{"compound": "reaction cyclo[CCCHCHCH]* → CHCHCHCC* on Ni-terminated δ-Ni2Si(100) (axes b < a < c)", "method": "RPBE//rev-vdW-DF2", "remark": "not checked against measurements", "reaction energy (each species adsorbed separately) [eV]": 0.89}
{"compound": "diamond-cubic Ge", "space_group": "#227", "system": "substitutional Os (Os_Ge), total magnetic moment 0 μB for q = 0 and 1 μB for q = -1", "method": "HISS", "remark": "this method missed its lab check", "transition level above valence band (0/-1) [eV]": 0.92, "transition level below conduction band (0/-1) [eV]": 0.14}
{"compound": "alpha-SnO", "system": "Zn at the Sn position (Zn_Sn)", "method": "r2SCAN+rVV10", "Bader charge of the Zn atom (defect charge 0) [e]": 1.24}
{"compound": "TaN(100) (cubic, clean, distorted)", "system": "N atom (bonded to 2 H and C) of intact adsorbed aniline, adsorbed at a surface density of 0.65 × 10¹⁴ per cm²", "method": "r2SCAN on r2SCAN+rVV10 geometries", "remark": "the thin slab distorts; the surface is metastable, as it has a lower form", "Bader charge of N (ground state) [e]": -1.32, "Bader charge of N (with the core hole, counting its charge) [e]": -1.34, "adsorbate's gain of Bader electrons with the core hole (which overstates the charge transfer)": 0.68}